Calculations on an O atom (neighbours Ga at 1.85 Å (which has 4 O), Zn at 1.95 Å (4 O), Zn at 2.09 Å (4 O); H at 1.96 Å; 1.96 Å from the defect) at interstitial H (charge 0; as H on metal; nearest metals Zn at 1.7 Å, Ga at 2.4 Å, In at 2.7 Å, Zn at 2.8 Å and Ga at 2.9 Å) in amorphous InGaZnO4 with HSE06 on r²SCAN geometries (remark: a learned potential made the glass; the structure isn't a minimum in HSE06; this form is never the stable one in HSE06) yield a s-projected atomic spin population (PAW sphere) of 0.008 electrons and a p-electron spin moment of the atom within its PAW sphere of 0.116 electrons.